At the r²SCAN level, an O atom (bonded to 3 In and 1 Zn; 3.61 Å from the defect) at an O vacancy holding two H (charge 0; as two H on metals; the missing O was bonded to 1 In and 3 Zn; nearest metals In at 2.0 Å, Zn at 2.1 Å, Zn at 2.1 Å, Zn at 2.3 Å and In at 3.3 Å) in amorphous In-Zn mixed oxide with a molar In-to-Zn ratio of 1:3 (remark: not checked against measurements; a learned potential made the glass; with the core hole its sign may differ) shows an initial-state O 1s binding-energy shift (relative to its element's mean in the defect-free film) of -0.25 eV and an initial-state O 1s binding-energy shift (relative to the same atom without the defect) of 0.11 eV. At the r²SCAN ΔSCF level, an In atom (with a share of the trapped electrons; neighbours O at 2.12, 2.19, 2.25 and 2.57 Å; nearest metal In at 2.81 Å; 5.16 Å from the defect) at interstitial H (charge -1; as a hydroxyl; nearest metals Ga at 2.4 Å, In at 2.6 Å, Ga at 2.8 Å, In at 3.0 Å and In at 3.1 Å) in amorphous In-Ga mixed oxide with a molar In-to-Ga ratio of 2:1 (remark: not checked against measurements; a learned potential made the glass; metals trap two of the electrons, and in HSE06 such forms are almost never as stable as charge +1; without the cell's charged background, about 0.2 eV higher per unit of positive charge) shows a core-level In 3d binding-energy shift (relative to its element's mean in the defect-free film) of -0.51 eV. At the PBEsol level, the band of the symmetric Rh-O stretch of O bonded to three Rh (one mode per cell) at the reacting site after the step OMe* → O* + CH3* (earlier: OMe is adsorbed alone) on clean Rh(111) (1.0 nm² cell) (remark: not checked against measurements; the product may have lower forms) shows an infrared intensity (per cell, field normal to the surface) of 4.2 km/mol. According to HSE06, an N vacancy near the interface of Si<sub>3</sub>N<sub>4</sub> on polar Al<sub>0.25</sub>Ga<sub>0.75</sub>N surfaces (5.5 Å into the amorphous Si3N4 from interface 1, the metal face, (0001), of Al0.25Ga0.75N against Si3N4, at a site bonded to 3 Si) (remark: one site in one model; the defect moves or rebonds away from this site) has a net spin moment (charge state -1) of 0.00 μB and a shortest distance across the vacancy, Si-Si (charge state -1) of 2.31 Å.